Simulation summary

Calculations on NaAgSc2Te3Se (P4/mmm) with DFT (LDA) (remark: doubtful: the cell and its end members may not have kept one structure) yield a mixing energy relative to NaAgSc₂Te₄ and NaAgSc₂Se₄ in the P4/mmm structure of 18.59 meV per atom.

With DFT-r2SCAN, we obtain for orthorhombic NaAgSc₂TeSe₃ (Pmmm) (remark: doubtful: the cell and its end members may not have kept one structure) a mixing energy relative to NaAgSc₂Te₄ and NaAgSc₂Se₄ in the P4/mmm structure of 28.75 meV per atom.